First-principles data

1. germanium (100)-(2×1) surface with one SH group and one hydrogen atom per dimer and the groups lined up on one side of the row, band of the torsion of SH bonded to Ge (one mode per cell), simulation cell of 1.3 nm²: DFT-PBEsol (remark: not checked against measurements) out-of-plane IR intensity per cell 0.9 km/mol